Task: estimate the phonons alone in r²SCAN, at 300 K result for YZr3N4 (Cmmm, #65).
Answer: mean free path of conduction electrons at 300 K with the r2SCAN meta-GGA 5.7 nm

Q: What does phonons alone in r²SCAN, at 300 K give for ScIrSi (Pnma, #62)?
A: The mean free path of conduction electrons at 300 K with the r2SCAN meta-GGA is 6.1 nm.